A neutral native niobium interstitial in NbTe<sub>5</sub> (space group Cmcm, #63) (36-atom cell, Nb-rich growth conditions) was studied in mBEEF (remark: doubtful: it includes the strain energy of another functional's geometry), where its E<sub>f</sub> equals -0.2 eV. A neutral yttrium-site vacancy (site 2 of 2) in Y<sub>3</sub>VPd<sub>12</sub> (space group P4/mmm, #123) (32-atom supercell, elemental reference states) was studied in DFT (PBEsol), where its E<sub>f</sub> equals 5.5 eV. A neutral magnesium-site vacancy (15-fold site) in CaMg<sub>6</sub>Cu<sub>6</sub> (space group P6/mmm, #191) (39-atom supercell, elemental reference states) was studied in PET-MAD-S 1.6 (machine-learned potential), where its E<sub>f</sub> equals 1.7 eV. Neutral vanadium on the tellurium site (site 1 of 4) in WMo<sub>2</sub>VTe<sub>8</sub> (space group P-6m2, #187) (36-atom supercell, elemental reference states) was studied in r2SCAN+rVV10, where its E<sub>f</sub> equals 2.8 eV. Within MS0, a neutral P-on-Cu antisite in Ca2Mg2CuP3 (space group P63/mmc) (48-atom cell, from the pure elements) (remark: doubtful: it includes the strain energy of another functional's geometry) is found to have an E<sub>f</sub> of 1.4 eV. The neutral hydrogen interstitial in Cu<sub>7</sub>P (space group Fm-3m, #225) (32-atom cell, Cu-rich growth conditions) was studied in DFT (PBEsol), where its E<sub>f</sub> equals 0.5 eV. Within PET-OMAD-S (machine-learned potential), a neutral Ge-on-Bi antisite in Ge2BiGaTe5 (space group R3m) (36-atom cell, from the pure elements) (remark: doubtful: it includes the strain energy of another functional's geometry) is found to have an E<sub>f</sub> of 0.4 eV. Within BEEF-vdW, neutral manganese on the rhodium site in Mn<sub>2</sub>IrRhCo<sub>2</sub>Al<sub>2</sub> (space group P-4m2, #115) (32-atom supercell, elemental reference states) (remark: doubtful: it includes the strain energy of another functional's geometry) is found to have an E<sub>f</sub> of 0.7 eV.